Simulation summary

crystal; symmetry; system; method; remark; defect formation enthalpy ΔH_f [eV]
Ta4VN5; P-6m2; neutral V vacancy, 40-atom cell, from the pure elements; r²SCAN+D3(BJ); -; 4.26
Cd1 Mg1 Se4 Zn2; P3m1; neutral Mg-on-Cd antisite (Mg_Cd), 32-atom cell, from the pure elements; DFT-LDA; doubtful: it includes the strain energy of another functional's geometry; -1.27